Calculated properties

## In3GaAlAs5 (indium gallium aluminum arsenide) (space group #160)
DFT-LDA results
volume: 25.4 Å³ per atom

## W4GaGe (tungsten gallium germanide) (space group #123)
MACE-MPA-0 (machine-learned potential) results
remark: without LO-TO splitting
top optical phonon: 233 cm⁻¹

## Cs3Au2I (cesium gold iodide) (space group #71)
HSE06 hybrid DFT results
density: 4.633 g/cm³
mean distance to the nearest neighbour: 3.754 Å
lattice constant a: 5.363 Å
lattice constant b: 7.628 Å
lattice constant c: 16.11 Å
mean distance from the I site to its 6 nearest neighbours: 3.854 Å

## In4B2As3Sb3 (space group #156)
optB86b-vdW results
remark: doubtful: it includes the strain energy of another functional's geometry
energy of formation: 0.35 eV per atom

## antifluorite Li2Te, -1% isotropic strain within the (001) plane
r2SCAN meta-GGA results
remark: without LO-TO splitting
top optical phonon: 310 cm⁻¹

## PtPbPO6 (space group #149)
HSE06 hybrid DFT results
lowest optical phonon at the zone centre (negative if imaginary): 108.4 cm⁻¹

## Ti2Mo2S5Te3 (space group #156), uniaxial strain ∥ [1-100]: +0.75%
r2SCAN+D3(BJ) results
lowest optical phonon at the zone centre (negative if imaginary): 16.10 cm⁻¹

## Pt-Ru-Al compound PtRuAl2 (space group #225)
DFT (PBEsol) results
volume: 13.5 Å³ per atom